formula & space group & case & functional & magnetic moment [μB per atom] \\
\hline
Co4ZrP2 & P42/mnm, no. 136 & - & HSE06 & 0.90 \\
ferberite (iron tungstate) & P2/c, no. 13 & (0 0 1)-oriented surface, 7.4 Å thick film & r2SCAN+rVV10 & 0.67 \\
Cu3Ni2Pt (11-20) & P3m1, no. 156 & 5.2 Å thick film & GGA-PBEsol & 0.18 \\
PtFe3 & - & (100) surface slab, thickness ≈ 7 Å & GGA-PBEsol & 2.20 \\
MnIr3 & Pm-3m & (111) surface, 4.4 Å film & GGA-PBEsol & 0.73 \\
NiRh2Cs2S4 & Fmmm, no. 69 & - & LDA & 0.00 \\
Pd5Ni & P4/mmm & - & WC & 0.31 \\
NpAs & Fm-3m & (001) surface, 11.4 Å film & optPBE-vdW & 1.95 \\
GaCrSe3 & Cmc21, no. 36 & - & rVV10 & 0.60 \\
Ga2Ti2Y (1 0 0) & I4/mmm, no. 139 & 8.0 Å thick film & HSE06 & 0.60 \\
PtCo2 & - & (110) surface slab, ~7 Å thick ({100} of the parent cubic lattice), outermost Co replaced by Rh & LDA (VWN) & 0.77 \\
α-iron (1 1 0) & - & 11.8 Å thick film & HSE06 & 2.80 \\